crystal	symmetry	theory	remark	result
CeSb	Fm-3m	r2SCAN+rVV10	metallic, and in good metals electrons carry most of the heat	bulk over shear modulus 1.53; longitudinal sound speed 3.89 km/s; transverse sound speed 2.30 km/s; mean sound speed 2.55 km/s; Debye temperature 235 K; minimum lattice thermal conductivity 0.45 W/(m K)
Ba2Sc2Sn2O	I4/mmm	DFT-r2SCAN	-	mean Bader charge (Ba) 1.18 e; mean Bader charge (Sc) 1.59 e; mean Bader charge (Sn) -2.02 e; mean Bader charge (O) -1.50 e
YAg5Zn2	Immm	DFT-r2SCAN	-	nearest neighbours (Ag–Zn) 2.56 Å; nearest neighbours (Y–Zn) 3.05 Å
Cl₁₅CoTh₆	Im3̄m	r2SCAN+rVV10	-	computed least direct gap 0.94 eV; computed band gap with spin-orbit coupling 0.71 eV
MgSb₂	Immm	r2SCAN+rVV10	-	formation energy -0.13 eV per atom
Rh₂SrTa	P4/mmm	DFT-r2SCAN	-	states at the Fermi level 0.82 per eV per atom
Au₂RhTi	P4/nmm	DFT-r2SCAN	-	formation energy -0.50 eV per atom
FeRu₂Ta₃	Cmmm	DFT-r2SCAN	-	mean interband ε2 from 800 to 2500 nm 39
InS₆Ta₂	P3̄m1	DFT-r2SCAN	-	field gradient Vzz (Ta) 10.2 ×10²¹ V/m²; field gradient's asymmetry (Ta) 0.88; quadrupole coupling size (Ta) 782 MHz; highest NQR line (Ta) 154 MHz
Br₅Cl₂Ge₂Rb₃	I4/mmm	r2SCAN+rVV10 shifted to the HSE06 gap	-	refractive index at long wavelengths 2.32; electronic permittivity 5.38; refractive index at 589 nm 2.58; birefringence at long wavelengths 0.444; birefringence at 589 nm 0.644; onset of direct absorption at 1 per μm 1.34 eV
Hf₆NO	R3̄	DFT-r2SCAN	-	absorption of a small sphere in water (400 to 700 nm) 14 μm²/μm³; absorption of a small sphere in water (700 to 1350 nm) 4.5 μm²/μm³
Co₂Sc₂Si	Immm	DFT-r2SCAN	-	interband ε2 (3 eV) 14; interband ε2 (5 eV) 8.1